DFT results

* trigonal Ge2Sb2S5 [P-3m1]: r2SCAN+rVV10 theoretical E_g 0.00 eV
* InCrTe4 [C2/m]: r2SCAN+rVV10 theoretical E_g 0.00 eV
* ZnSn0.125Si0.875As2 [I-42d], random solid solution: DFT-HSE06 theoretical E_g 1.72 eV
* MgAl2Se4 [R-3m]: r2SCAN+rVV10 theoretical E_g 1.74 eV
* Ge0.867Zn0.133Te [R3m], random solid solution: DFT-HSE06 theoretical E_g 0.95 eV
* AlNb0.9Ta0.1O4 [C2/m], random solid solution: DFT-HSE06 theoretical E_g 5.12 eV
* MgTe0.625Se0.375 [P63mc], random alloy: DFT-HSE06 theoretical E_g 3.10 eV
* YCr0.5P0.5O4 [I4122], random alloy: DFT-HSE06 theoretical E_g 2.22 eV
* Ga0.25In0.75TaO4 [P2/c], random solid solution: DFT-HSE06 theoretical E_g 5.29 eV
* hexagonal InZr3N2 [P6_3/mmc]: DFT-r2SCAN theoretical E_g 0.00 eV
* monoclinic V3SCl7 [Cm]: r2SCAN+U+rVV10 theoretical E_g 1.23 eV
* BaMo0.75Zr0.25O3 [P4/mmm], random solid solution: DFT-HSE06 theoretical E_g 1.11 eV
* Ni0.917Ca0.083Nb2O6 [Pbcn], random alloy: DFT-HSE06 theoretical E_g 4.19 eV
* LiMnI4 [P2/m]: r2SCAN+U+rVV10 theoretical E_g 0.00 eV
* GdTa0.75Nb0.25O4 [C2/c], random alloy: DFT-HSE06 theoretical E_g 5.41 eV
* GaPAs (As fraction 0.255) [F-43m], random solid solution: DFT-HSE06 theoretical E_g 2.16 eV
* Ni0.333Ca0.667Nb2O6 [Pbcn], random alloy: DFT-HSE06 theoretical E_g 4.70 eV
* (Y0.104Lu0.896)2O3 [Ia-3], random solid solution: DFT-HSE06 theoretical E_g 5.38 eV
* (La0.25Lu0.75)2O3 [Ia-3], random solid solution: DFT-HSE06 theoretical E_g 5.08 eV
* V1.5Ti1.5O5 [C2/c], random solid solution: DFT-HSE06 theoretical E_g 0.78 eV
* Y0.75La0.25CoO3 [Pnma], random solid solution: DFT-HSE06 theoretical E_g 2.74 eV
* Rb3Sb2I6Br3 [P-3m1]: r2SCAN+rVV10 theoretical E_g 1.57 eV
* ZnGe(As0.893P0.107)2 [I-42d], random solid solution: DFT-HSE06 theoretical E_g 1.17 eV
* monoclinic Cu2MoO4(SeO3) [P2_1/c]: r2SCAN+rVV10 theoretical E_g 1.21 eV
* Mg0.1Zn0.9SiAs2 [I-42d], random alloy: DFT-HSE06 theoretical E_g 1.78 eV
* Ba2Cu3P4 [Ibam]: DFT-r2SCAN theoretical E_g 0.00 eV
* AgGa0.733In0.267O2 [R-3m], random solid solution: DFT-HSE06 theoretical E_g 1.86 eV
* Cu2V1.5As0.5O7 [C2/c], random solid solution: DFT-HSE06 theoretical E_g 3.58 eV
* (In0.896Ga0.104)2O3 [R-3c], random solid solution: DFT-HSE06 theoretical E_g 2.78 eV